the product complex of the gas-phase abstraction ReCl5 + SiH3 → ReCl4 + SiH3Cl (quartet) was studied in ωB97M-V//ωB97X-D3(BJ) (remark: not checked against measurements; strong spin-orbit coupling is left out), where its H(298 K) − ΣH(free reactants, 298 K) equals -257.8 kJ mol⁻¹. Within r²SCAN+rVV10, wurtzite AlN in which Hf replaces 8.33% of the cations and C replaces 8.33% of the anions (stress-free, one quasi-random Al44Hf4C4N44 cell, uniform polarization reversal through the layered hexagonal structure) (remark: this method missed its lab check; real films switch at far lower fields) is found to have an intrinsic coercive field from the maximum slope of the switching path, forward of 26.2 MV/cm and an intrinsic coercive field for backward switching, from the steepest slope of the energy path of 23.5 MV/cm. Within r²SCAN+rVV10 with HSE06 band edges, interstitial Pd in 2H-WS2 (P63/mmc) (in the growth that favours it most, with chemical potentials relative to the elements of -0.04 eV for Pd) (remark: a lower state may be missing; not checked against measurements) is found to have a defect formation energy of the 0 charge state for EF at the valence band edge of 1.47 eV and a formation energy (EF = Eg/2) of 1.47 eV. N on O's site in amorphous InGaZnO4 (cooled at 270 K/ps) (at an O site originally bonded to Zn at 1.93 Å, In at 2.06 Å, In at 2.13 Å) was studied in r²SCAN (remark: a learned potential made the glass; not checked against measurements, and a related check on crystals missed; the RPA puts such levels lower in energy; one site in one model; includes a lasting rearrangement of the glass), where its (1+/1-) thermodynamic transition level below the conduction band edge equals 0.25 eV.